Calculated properties

formula  case  theory  remark  Hf 4f core-level shift relative to the free HfF4 molecule (solid BE from EF, molecular BE from E_vac) [eV]
TiN(001)/a-HfO2/TiN(001) stack with 5.2 extra O atoms per nm²  Hf atom (bonded to 5 O at 1.88 to 2.15 Å; bonded to the added O; 3.4 Å into the amorphous HfO2 from the electrode's outer plane) at interstitial O (4.3 Å into the amorphous HfO2 from the electrode's outer plane) in a stack  PBEsol ΔSCF on r²SCAN geometries  atoms' shifts narrowly missed their lab check; one small model of the interface; the stack has a lower, rebuilt form; includes a wider rearrangement of the stack; atoms move off their sites; the oxide's binding energies are probably too high  -9.35